Computed values

Task: estimate the LDA result for Nb2V3Ru (Cmmm) (remark: doubtful: it includes the strain energy of another functional's geometry).
Answer: E_mix (ref. Nb₅Ru and V₅Ru, both Cmmm) 58.32 meV/atom